Computed values

ωB97M-V/C-PCM//B3LYP-D4 gives the aqueous cleavage of the Ge-O bond of GeH(GeH3)2-OH (a cluster model of germanium) by F⁻ (extra explicit waters: 3, etchant: 1 M, mechanism: associative) (remark: this method missed its lab check; no saddle was found, so a constrained structure stands in for it) a ΔG_TS1 relative to the sum of the isolated reactants (Ge–F bond making, T = 25 °C) of 59.2 kJ mol⁻¹ and a free energy of the third transition state (Ge-O bond breaking) with respect to the isolated reactants at 25 °C of 93.1 kJ mol⁻¹.
r²SCAN on r²SCAN+rVV10 geometries predicts that a C atom (in C4H10OSi; bonded to 2 H and 2 C) of the adsorbed product of the step O-H* + O-Si(nPr)(OMe)2* → (O)2Si(nPr)(OMe)* + MeOH (earlier: Si(nPr)(OMe)3 binds at O-H and loses OMe as MeOH) on OH-terminated amorphous SiO₂ (4.1 OH nm⁻²) (0.69 nm⁻² coverage) (remark: one small patch, and a learned potential made the glass; the surface is metastable, as it has a lower form; the product may have lower forms) has a ground-state Bader charge of C of 0.07 e, a final-state partial charge on C from Bader analysis, including the charge of the core hole of -1.08 e and a screening electrons gained by the adsorbate with the core hole (Bader count, which overstates charge transfer) of 0.07.
RPBE//rev-vdW-DF2 gives MoCl₄ on NH-precovered Mo(110) (10.7 NH/nm²) (A = 1.12 nm²) (remark: the same calculation in rev-vdW-DF2 missed its lab check on clean surfaces; the layer rearranges into a higher form than its reference, and a lower one may exist; an adsorbed state may be short-lived) an E_ads (negative if bound) of -0.06 eV.
r²SCAN+rVV10 predicts that rutile-structured TiO₂ with 2 aluminum substituted for titanium and 1 missing oxygen atom per 8 formula units (lowest-energy config. found, fully strained (110) epi film on MoO₂, SG P1) (remark: not checked against measurements) has a strain energy with respect to the stress-free structure of 186.6 meV per formula unit, a mean of the two in-plane principal stresses (tension taken as positive) of -5.8 GPa, an in-plane strain imposed via the basal lattice parameter (positive = tensile) of 6.94 % and an in-plane misfit strain from the c lattice constant (tensile positive) of -5.85 %.
RPBE on rescaled PBEsol geometries predicts that a substrate-free layer, 1.27 nm thick, parallel to the (100) plane of CoAl in Pm3̄m (9 atomic layers, symmetric Al termination) (remark: not checked against measurements) has an energy per atom relative to the bulk crystal at 0 K (excess atoms referenced to Al metal) of 0.140 eV atom⁻¹ and an excess energy normalised by nominal surface area (T = 0 K, extra atoms referred to aluminum metal) of 1.23 J/m².
LDA predicts that MgO:Be (rock salt, 2 Be_Mg in 16 f.u.) (one quasi-random cell, (001) film at +2% biaxial strain, space group P1, pseudocubic axes a ≤ b, single domain at 0 K and fixed strain) (remark: not checked against measurements; r2SCAN+rVV10 misses the rise in permittivity seen in real (Be,Mg)O films) has a relative permittivity normal to the film between −1 and +1 MV/cm of 8.50, an out-of-plane induced polarization at 1 MV/cm of 0.66 μC cm⁻² and an out-of-plane Wst at 1 MV/cm of 0.33 J/cm³.
r²SCAN+rVV10 predicts that Ni_2 cluster on 1L-WS₂ (unreacted with the surface) (remark: this method missed its lab check) has an energy of the heaped or upright form less the flat-lying form of 1.39 eV.
RPBE ΔSCF on r²SCAN+rVV10 geometries gives a Si atom (bonded to 2 N and 2 C) of intact adsorbed SiMe2(NMe2)2 on bare TiN (100) substrate (0.86 nm⁻² coverage) (remark: its lab check passed, but had no case like this; the hole is probably overscreened in this small cell) a binding energy of the Si 2p3/2 photoemission line (zero at the Fermi level, calibrated using one measured line) of 102.96 eV.
r²SCAN gives an SnS-type monolayer of SnS (at +1% biaxial strain, in a form with no polar shift, on the polar form's lattice) (remark: not checked against measurements) a ΔE vs. the polar structure of 270.24 meV per 4-atom cell.
LDA predicts that germanium-doped wurtzite GaN (12.5% of the cation sites) with 4.17% compensating cation vacancies (zero pressure, one Ga₄₀Ge₆N₄₈ SQS, single-domain state) (remark: the same calculation in r2SCAN+rVV10 missed its lab check) has a piezoelectric strain coefficient d33 of 3.0 pm/V, a piezoelectric strain coefficient d31 of -1.5 pm/V, a piezoelectric strain coefficient d15 of -3.6 pm/V and an effective d33,f of a film clamped by its substrate, along c of 2.27 pm/V.
RPBE//rev-vdW-DF2 predicts that the reaction SiCl2CH3* → CH3* + SiCl2* on Si-terminated tetragonal MoSi2(112) (remark: not checked against measurements) has an energy change of the surface reaction, each species adsorbed on its own of 0.06 eV.
r²SCAN gives a substrate-free layer, 0.64 nm thick, parallel to the (100) plane of Mo₂N in I4₁/amd (3 monolayers) (remark: this method missed its lab check on elements' work functions) a Φ of 3.94 eV.
r²SCAN+rVV10 gives GaN (wurtzite), O content 12.5% of anion sites, compensating cation vacancies 4.17% of cation sites (no external stress, supercell composition Ga₄₆N₄₂O₆) (remark: this method missed its lab check) a basal-plane high-frequency permittivity ε∞,11, 3 ∥ c of 5.10 and an ε∞,∥ of 5.26.
ωB97M-V/SMD//B3LYP-D4 with 12 explicit outer waters predicts that the aqueous equilibrium [Zr(H2O)8]⁴⁺ + Cl⁻ ⇌ [ZrCl(H2O)7]³⁺ + H2O (remark: this method missed its lab check; the method's mean absolute error on like measurements is 1.8 log units) has a log10 of the stability constant at 25 °C of 0.7 and a ΔG° of reaction at 25 °C of -3.9 kJ mol⁻¹.
transition-state theory on r²SCAN+rVV10 gives bis(ethylcyclopentadienyl)ruthenium adsorbed on a full inhibitor layer of CF3COOH (bound by CF3COOH → C2O2F3* + ½ H2; 6.3 per nm²), less one molecule per cell, on bare Ru(0001) (1.57 nm² cell, gas at 10 Pa) (remark: not checked against measurements; the inhibitors move aside, over an unknown barrier; with estimated vibrations) a base-10 logarithm of the equilibrium fractional coverage of the intact adsorbate at 250 °C, without reactions of -6.1.
LDA gives polar orthorhombic (Pca21) HfO2 with Mg on 3.12% of the cation sites and compensating vacancies on 1.56% of the O sites ((111) film at +2% biaxial strain, one quasi-random Hf31MgO63 cell, uniform polarization reversal with the polar and spacer layers swapping roles) (remark: not checked against measurements; another path to the same state is lower) a barrier height for polarization switching of 96.7 meV per formula unit.